ZrTiSeS3O2, nanosheet by GLLB-SC -> calculated band gap 1.40 eV
ordered In0.5Ga0.25Al0.25Sb (Cm, #8), (010) face, 11.4 Å thick by DFT-PBE -> valence band maximum below the vacuum level 4.61 eV
RuPt3 (Pm-3m, #221) by PET-OMat-S (machine-learned potential) -> E_form 0.07 eV per atom
CaI2 (Pnnm, #58), (001) face, 13.7 Å thick by HSE06@PBE -> calculated band gap 4.78 eV [experiment: bulk CaI2 (P-3m1): band gap = 6.0 eV]
ordered FeSe0.5Te0.5 (Pmmn, #59), (100) face, 7.8 Å thick by DFT (LDA) -> N(E) within ~0.2 eV of EF 1.063 states/eV per atom, spin polarization around the Fermi energy -30.97 %, largest on-site spin moment 1.091 μ_B
ordered GaSb0.5P0.5 (P-4m2, #115) by DFT-PBE -> enthalpy of mixing ΔH_mix from the F-43m end members GaP and GaSb 74.67 meV atom⁻¹
CNH6F (R3m, #160), nanosheet, 3L by r²SCAN+D3(BJ) (remark: doubtful) -> electron affinity χ 6.63 eV
NbMoS4 (Pmn2_1, #31) by DFT (r2SCAN) -> N(E) within ~0.4 eV of EF 0.579 states/eV per atom